ωB97M-V//r²SCAN+rVV10 with a CCSD(T) cluster correction run on amorphous SiO2 with 4.1 OH per nm², etch step (*O)3SiF + H(g) → (*O)2SiF• + *OH (H• breaking the Si-O back bond, from the O side), at a site where one Si atom starts bonded to F at 1.58, O at 1.60, O at 1.61, O at 1.63 Å, 1.45 nm² cell (remark: this method missed its lab check on barriers; one patch of a glass that a learned potential made; one site of one small amorphous model; semilocal DFT tends to lower or remove radicals' barriers; the reference surface relaxed to a lower form; the surface is metastable, as it has a lower form) finished: activation energy from the adsorbed state = 1.82 eV, saddle-point energy relative to the separated reactants = 1.82 eV, activation energy of the reverse reaction = 1.92 eV, max_(i<j) (Ej − Ei) along the reaction path = 1.82 eV
r²SCAN-D4//ωB97X-D3(BJ) run on cleavage of the Mo(O)HCl–O bond in gas-phase MoO₂HCl (remark: not checked against measurements) finished: bond dissociation energy D_0 = 6.56 eV
r2SCAN meta-GGA run on amorphous multicomponent oxide with In, Ga and Zn cations in a mole ratio of 3:1:2, 96 O atoms, defect-free, quenched sample 4 (remark: not checked against measurements; a learned potential made the glass) finished: initial-state ΔBE(O 1s), avg. of the 4 atoms bonded to 2 Ga + 1 Zn vs. avg. of all O = -0.10 eV, initial-state ΔBE(O 1s), avg. of the 3 atoms bonded to 1 Ga + 3 Zn vs. avg. of all O = 0.35 eV, initial-state ΔBE(O 1s), avg. of the 9 atoms bonded to 2 In + 1 Ga vs. avg. of all O = -0.13 eV, average O 1s binding energy of the 6 atoms bound to 2 In, 1 Ga and 1 Zn relative to that of all O atoms (initial-state approximation) = 0.23 eV, initial-state ΔBE(O 1s), avg. of the 5 atoms bonded to 2 In + 1 Zn vs. avg. of all O = -0.55 eV, initial-state ΔBE(O 1s), avg. of the 12 atoms bonded to 2 In + 2 Zn vs. avg. of all O = 0.03 eV
ωB97M-V/C-PCM//B3LYP-D4 run on HF-mediated Ge–O bond scission in the GeO₂ model cluster GeF₃-OGe(OH)₃ in water, 3 further explicit waters, etchant at 1 mol/L, associative path (remark: this method missed its lab check) finished: Gibbs free energy at 25 °C of the fifth transition structure (breaking Ge–O bond) referenced to the infinitely separated reactants = -9.8 kJ/mol, relative free energy of the product complex (PC) at 25 °C, with the sum of the isolated reactants set to zero = -50.2 kJ/mol
a mean-field microkinetic model on r²SCAN+rVV10//rev-vdW-DF2 (worse than guessing on published processes) run on MoCl₄/CH₃CH(CH₃)OH thermal ALD process for Mo on Mo(110), doses: 10 Pa for 2 s then 100 Pa for 10 s, with 5 s purges (remark: this model missed its lab check; no growth of Mo; that may be false, as this functional puts deposition too far uphill) finished: net Mo gain per ALD cycle at a substrate temperature of 100 °C = 0.00 atoms/nm², net Mo gain per ALD cycle at a substrate temperature of 200 °C = 0.00 atoms/nm², net Mo gain per ALD cycle at a substrate temperature of 300 °C = 0.00 atoms/nm²
optB88-vdW on rev-vdW-DF2 geometries run on bare W(110), ordered monolayer of the thiol C12H10S (R-SH → RS* + ½ H2, R = biphenyl-4-yl), 3.54 molecules per nm², 1 per cell (remark: not checked against measurements) finished: per-molecule reaction energy ΔEr (from the uncoated surface and gaseous reactant, ΔEr < 0 favorable) = -3.34 eV
LC-ωPBE-D3(BJ)/SMD//B3LYP-D4 run on aqueous-phase Si–O bond scission in the SiO₂ cluster model SiF₃-OSi(OH)₃ by HF in the presence of H₃PO₄, 3 further explicit waters, etchant at 1 mol/L, its parts already together, associative path (remark: this method missed its lab check; in ωB97M-V/SMD it lies below a neighboring minimum, so is no barrier from that side) finished: ΔG‡ for H transfer via TS3 measured from the separated reactants at 25 °C = 8.1 kJ/mol, free energy of the H-transfer transition state TS4 relative to the isolated reactants at 25 °C = 24.3 kJ/mol
HSE06 hybrid DFT run on InGaZnO₄ (indium gallium zinc oxide) [No. 10], complex of a Sn substitutional on In and a Zn-on-Ga antisite, Ga and Zn ordered in rows, charge +1, spin 1/2, on the In site with 6 O at a mean 2.19 Å, about Cs symmetry, nucleus: O with 1 Zn at 2.00 Å and 3 In at 2.16 to 2.17 Å, 2.89 Å from the atom with the most spin, mean of 2 alike (remark: the sign means little, as η is near 1) finished: oxygen-17 quadrupole coupling constant (QCC) = 0.56 MHz, ηQ = 0.99
RPBE//rev-vdW-DF2 run on adsorbed NH₂ on Rh(111) (cyclopentadienyl precoverage 1.3 nm⁻²), 1.57 nm² cell (remark: the same calculation in rev-vdW-DF2 missed its lab check on clean surfaces; the clean surface's cell may differ in width) finished: change in adsorbate binding energy from the clean surface (positive = weakened, negative = strengthened) = 0.12 eV
r²SCAN+rVV10 run on Si₂Cl₆ on unpassivated MgO(100), coverage 0.71 per nm², intact (remark: a bond of the surface opens) finished: surface distortion energy = 1.54 eV, energy cost of distorting the adsorbate from its free geometry to its adsorbed geometry = 3.42 eV, interaction energy of adsorbate and substrate frozen in their adsorbed geometries = -6.75 eV, dispersion component of the adsorption energy from the nonlocal correlation functional = -0.59 eV
r²SCAN on r²SCAN+rVV10 geometries run on gaseous dicarbonyl(cyclopentadienyl)(ethyl)ruthenium (RuCpEt(CO)2), C atom (bonded to 3 H and C), isolated molecule finished: Bader charge on C in the ground state = 0.09 e, Bader charge on C in the core-hole state, including the charge of the hole = -1.09 e
ωB97X-D3(BJ) run on gaseous SbCl2(NCO)⁻, doublet, anion of: dichloro(isocyanato)antimony finished: highest Hirshfeld atomic spin density on any Cl atom = 0.06, Hirshfeld spin population on the isocyanato ligand = 0.08
B2GP-PLYP-D3(BJ)//ωB97X-D3(BJ) run on gaseous NbH2⁻, quintet, anion of: niobium dihydride (remark: the triplet is spin-contaminated, so the true gap may differ much) finished: relative electronic energy of the triplet (quintet = 0) = 0.37 eV
HSE06 hybrid DFT run on Au1 Li2 Sb1 [No. 216], r2SCAN structure (remark: its Fermi surface is small, so slight doping could change this greatly; the lattice has imaginary phonons at 295 K in one or more functionals) finished: mean Fermi velocity vF = 4.21 ×10⁵ m/s
r²SCAN+rVV10//rev-vdW-DF2 run on cyclo[C(CHCH₂)CHCHCHCH]* + O* → cyclo[C(CHCH)CHCHCHCH]* + OH* on Ni(111) (remark: not checked against measurements) finished: reaction energy relative to isolated adsorbed species, without coadsorbate interactions = 0.01 eV
r²SCAN+rVV10 run on Ge-for-Zr substitution at the (010)-plane 180° ferroelectric domain wall in o-phase (Pca2_1) ZrO₂, with the tetragonal pattern kept and the polar layers in register, charge 0, defect at (0, 0, 0) of the non-polar parent's cell, one defect per 54 Å² of wall finished: smallest Ge bond length, most stable domain-wall configuration = 1.80 Å, Bader charge on Ge at the lowest-energy domain-wall site = 2.49 e, distance from Ge to its nearest bonded neighbour in the preferred domain = 1.85 Å, Bader atomic charge of Ge in the domain where it is most stable = 2.51 e
transition-state theory on r²SCAN+rVV10 run on bare Ru(0001), reaction AlMe2(OiPr) → AlMe(OiPr)* + Me* (AlMe2(OiPr) = isopropoxodimethylaluminium) at a full inhibitor layer of aniline (bound by aniline → C6H6N* + ½ H2; 1.9 per nm²), 1.57 nm² cell, gas at 10 Pa (remark: not checked against measurements; the product can fall back, so it assumes a further step that takes 1 s; with estimated vibrations) finished: log10 of the site-normalized net reaction rate in s⁻¹ at 150 °C, with competing channels neglected = -5.3, log10 of the site-normalized net reaction rate in s⁻¹ at 250 °C, with competing channels neglected = -4.3, log10 of the site-normalized net reaction rate in s⁻¹ at 350 °C, with competing channels neglected = -3.6
optB86b-vdW run on stack of α-In2Se3-type In2S3 (fourfold side up), α-In2Se3-type In2S3 (fourfold side down) and α-In2Se3-type In2S3 (fourfold side down) (bottom to top) in AcBbA BaAcB AbBcA stacking, sites lettered from the bottom, anions in capitals (remark: not checked against measurements) finished: lattice constant (fixed at the monolayer value) = 3.882 Å
scalar-relativistic MP2 run on isolated neutral Be–Co atom pair, lowest electronic state found, relative to the separate atoms (remark: not checked against measurements) finished: pair interaction energy at an interatomic distance of 0.8 Å = 41.23 eV, pair interaction energy at an interatomic distance of 0.9 Å = 24.14 eV, pair interaction energy at an interatomic distance of 1.1 Å = 8.550 eV, pair interaction energy at an interatomic distance of 1.2 Å = 5.519 eV
PBE0-D3(BJ) run on gas-phase reaction P(NiPr2)3 → P(NHiPr)(NiPr2)2 + propene (remark: not checked against measurements) finished: ΔH^‡(298 K), single step = 263.4 kJ/mol, entropy of activation at 298 K and 1 bar (one step) = 4 J/(mol K)
HSE06 on r²SCAN geometries run on amorphous In-Ga-Zn oxide (In:Ga:Zn = 1:3:6), H atom (neighbours Zn at 1.81 Å (which has 5 O), Zn at 1.83 Å (4 O); nearest O at 2.18 and 2.52 Å) with the most spin in its sphere at interstitial H (charge 0; as H on metal; nearest metals Zn at 1.8 Å, Zn at 1.8 Å, Ga at 2.9 Å, Ga at 2.9 Å and Zn at 3.2 Å) (remark: a learned potential made the glass; the structure isn't a minimum in HSE06; this form is never the stable one in HSE06) finished: ¹H isotropic hyperfine coupling constant = 894 MHz, principal value of A(¹H) with the smallest magnitude = 891 MHz, middle eigenvalue of the ¹H hyperfine matrix (ordered by magnitude) = 894 MHz, principal ¹H hyperfine coupling constant of greatest magnitude = 897 MHz
HSE06 + transition-state theory with a kT/h prefactor run on a Si dangling bond (backed by two Si and one O) near the interface of HfO2/SiO2 on Si(001), 0.5 Å into the Si from interface 4, the lower (001) face of Si against SiO2, total charge 0, reaction: among the atoms of Si-H + HF, a step that breaks Si-H, O-H and Hf-F and forms Si-F, Hf-H and H-H (remark: one path at one site in one model; a more direct path may be much lower; the start differs between HSE06 and r2SCAN; not checked against measurements) finished: log10(kf/s⁻¹) with zero-point energy correction at 125 °C = -24.4, log10(kf/s⁻¹) with zero-point energy correction at 400 °C = -8.9
r²SCAN-D4//PBE0-D3(BJ) run on gas-phase reaction SiMe3(OiPr) → SiMe3(OH) + propene (remark: not checked against measurements) finished: ΔH^‡(298 K), single step = 236.3 kJ/mol
r²SCAN+rVV10//rev-vdW-DF2 run on reaction Ir(EtCp)(cod)* → Ir(cyclo[C(CHCH3)CHCHCHCH])(cod)* + H* on Si-terminated IrSi(011) (axes b < a < c), cod: 1,5-cyclooctadiene (remark: the same calculation in rev-vdW-DF2 missed its lab check; the barrier may be too low, as DFT didn't follow the whole path; the barrier may be far too high, as the path may not begin at the reactant's lowest pose) finished: activation energy from the adsorbed reactant = 1.06 eV, transition-state energy relative to the gas-phase reactant = -0.59 eV